Calculated properties

Q: What does optB88-vdW//rev-vdW-DF2 give for the dissociation of adsorbed SiH into adsorbed H and Si on Pt(111) (remark: the same calculation in rev-vdW-DF2 missed its lab check)?
A: The activation energy (Ea) relative to the adsorbed reactant state is 0.80 eV.

Task: estimate the r²SCAN result for the recoil ejection of Al(OH) from the surface of AlN(0001) fully capped at the top Al atoms by OH (three in four) and H2O (one in four) (1.00 nm² cell, 0 K, initial velocity along the outward normal given to the whole Al(OH) unit, which is anchored by 3 Al-N bonds and whose Al sits 2.28 Å below the top atom) (remark: not checked against measurements).
Answer: frozen-fragment dissociation energy for loss of neutral Al(OH) 9.81 eV

Q: What does r²SCAN give for an interstitial N atom in bixbyite indium(III) oxide (total magnetization (μB): 2 for q = +1, 1 for q = 0) (remark: from an extrapolated curve; such values missed their lab check)?
A: The lattice relaxation energy in charge state 0, starting from the relaxed structure of charge state +1 is 1.10 eV and the Huang–Rhys S of the final charge state 0 after a vertical transition at the geometry of charge state +1 is 27.

Task: estimate the HSE result for interstitial O near the interface of SiO2 on Si0.5Ge0.5(001) strained to Si (0.1 Å into the Si0.5Ge0.5 from interface 1, bonded to 2 Si at charge 0, bonded to 2 Si at charge -2) (remark: one site in one model; one charge is only metastable; its rebonding leaves an atom further out short of a bond; this method missed its lab check; includes rebonding).
Answer: ΔQ = (Σ mi ΔR_i²)^½ between charge states 0 and -1 15.8 amu^½ Å

Task: estimate the HSE06 ΔSCF on r2SCAN geometries result for Hf on La's site next to interstitial O in hexagonal La2O3 (P-3m1) (charge +1, on the O site with 6 La at 2.73 Å, atom: Hf with 6 O at 2.06 to 2.24 Å, part of the defect) (remark: such values missed their lab check, which had only other elements; the frozen core may make Hf's shifts 10 to 20% too large).
Answer: Hf 4f core-level shift with respect to Hf_La in the +1 charge state 0.08 eV

Q: What does BEEF-vdW on rev-vdW-DF2 geometries give for an ordered monolayer of the thiol C6H5F9S (R-SH → RS* + H*, R = 1H,1H,2H,2H-perfluorohexyl, H* on a surface anion) on unpassivated (110) face of rutile-structured SnO2 (coverage 3.11 molecules nm⁻², 2 per surface cell) (remark: this kind of calculation missed its lab check; sensitive to the slab's thickness; such changes were mostly too negative)?
A: The work function shift relative to the uncoated surface, from the vacuum potential step in the absence of band bending is 0.14 eV.

Task: estimate the r2SCAN+rVV10 result for one H2O molecule on free-standing monolayer h-BN with a 13-atom hole (the three rings about one B) whose 9 rim atoms each carry one H (permeation TS) (remark: within the noise).
Answer: 6th highest harmonic vibrational frequency of the guest with the sheet fixed 91 cm-1, 7th highest harmonic vibrational frequency of the guest with the sheet fixed 47 cm-1 and harmonic wavenumber of the guest with the sheet held still (8th highest mode, negative if imaginary) -34 cm-1

Q: What does r2SCAN+rVV10 give for a shorted capacitor of wurtzite GaN (0001) between SrO-ended SrVO3(001) electrodes (8 cation planes thick, cubic perovskite SrVO3 strained to fit the film, abrupt single-domain model) (remark: not checked against measurements; an electrode reconstructed; carriers spilled into the film in r2SCAN+rVV10, so barriers and fields reflect a pinned band edge, not the interface)?
A: The out-of-plane polarisation at the film centre normalised to the bulk value is 94 %.

Q: What does HSE give for Ga replacing As near the interface between pseudomorphic In0.5Ga0.5As and the InP(001) substrate (3.8 Å into In0.5Ga0.5As from interface 1, local environment 2 Ga + 2 In) (remark: one site in one model; this method missed its lab check)?
A: The isotropic Ga-69 hyperfine coupling constant of the atom with the largest spin density, charge state -1 is -9.9 MHz.

Q: What does HSE06 on r2SCAN+rVV10 geometries give for a vertical heterostructure of one SnSe2 monolayer on one polar α-In2Se3-type Al2Se3 monolayer (1×1-on-1×1 heterostructure, misfit strain in the polar layer, its tetrahedral side in contact, its dipole directed toward SnSe2) (remark: not checked against measurements)?
A: The valence band maximum at 0.25 of the way from Γ to M relative to the upper vacuum level is -5.432 eV, the proportion of the valence-band-edge state localised in layer 1 from the bottom is 100 %, the proportion of the valence-band-edge state localised in layer 2 from the bottom is 0.00 %, the CBM energy at the M point referenced to the top-surface vacuum level is -5.049 eV, the proportion of the conduction-band-edge state localised in layer 1 from the bottom is 3 % and the proportion of the conduction-band-edge state localised in layer 2 from the bottom is 97 %.

Q: What does rev-vdW-DF2//r2SCAN+rVV10 give for the etch step (*O)3SiCl + HF(g) → (*O)2SiClF + *OH (HF breaking the Si-O back bond) on α-cristobalite SiO2(101) with a surface Cl concentration of 4.9 × 10¹⁴ atoms/cm² (cell area 1.63 nm²) (remark: r2SCAN+rVV10 missed its lab check on barriers)?
A: The activation barrier relative to the adsorbed reactants is 1.17 eV, the TS energy relative to isolated reactants is 0.95 eV, the back-reaction barrier is 0.33 eV and the effective barrier (largest energy rise from an earlier to a later state along the pathway) is 1.17 eV.

Task: estimate the PBEsol on r2SCAN+rVV10 geometries result for a ferroelectric o-phase (Pca21) Hf0.5Zr0.5O2 (001) layer between two grounded Mo (110) contacts (8 cation planes thick, ordered alloy, bcc Mo strained to fit the film, abrupt single-domain model, polarization relative to cubic fluorite, Pt replacing the metal in the top electrode's first plane, P pointing away from the top interface) (remark: the same calculation in HSE06 missed its lab check; an electrode reconstructed).
Answer: φBn at the interface where P points from the electrode into the film 1.93 eV, n-type Schottky barrier with polarisation pointing towards the interface 1.25 eV, hole barrier Φh at the interface with negative bound polarization charge 2.07 eV and p-type SBH (polarization into the interface) 2.75 eV